DFT results

formula  case  functional  remark  result
HNMe2 adsorbed on α-cristobalite SiO2(101) with 4.9 NH2 per nm²  coverage 0.61 per nm², intact  r2SCAN+rVV10  the surface is metastable, as it has a lower form  shortest donor-H-to-acceptor distance in N-H···N hydrogen bonds from the surface 2.13 Å
SiH3(NMe2) adsorbed on Si(111), with one OH on each top Si atom  molecular adsorption, coverage 0.87 nm⁻²  r2SCAN+rVV10  an idealized termination  shortest H···N hydrogen-bond distance (surface O-H donor) 1.73 Å; largest Si-N bond length change upon adsorption 0.027 Å; largest C-N bond length change upon adsorption 0.018 Å
MeOH adsorbed on GaAs(110), with one OH on each top Ga and one H on each top As  molecular adsorption, coverage 0.74 nm⁻²  r2SCAN+rVV10  the surface is metastable, as it has a lower form  d<sub>min</sub>(H···O) of O-H···O hydrogen bonds, adsorbate H to acceptor 1.67 Å; largest O-H bond length change upon adsorption 0.027 Å; largest C-H bond length change upon adsorption 0.002 Å; largest C-O bond length change upon adsorption 0.000 Å
EtSH adsorbed on hydroxylated MgO(111), with 13.1 bridging OH per nm²  molecular adsorption, coverage 1.09 nm⁻²  r2SCAN+rVV10  -  min. d(H···O), H-bond with the adsorbed molecule's S-H as the donor 2.24 Å; largest S-H bond length change upon adsorption 0.012 Å